[LDA] tetragonal gold gallium telluride AuGaTe2 in No. 122: lowest zone-center optical phonon frequency (negative if imaginary) = 17.20 cm^-1
[HISS] full-Heusler FeCo2Ga (remark: doubtful): lowest zone-center optical phonon frequency (negative if imaginary) = 204.2 cm^-1
[PBEsol] tetragonal gadolinium bismuth oxide Gd2BiO2 in No. 139, -1% equibiaxial strain in (001): lowest zone-center optical phonon frequency (negative if imaginary) = 59.71 cm^-1
[PBEsol] rhombohedral Ba4As2HBr in No. 166, +1.5% equibiaxial strain in (0001): lowest zone-center optical phonon frequency (negative if imaginary) = 38.86 cm^-1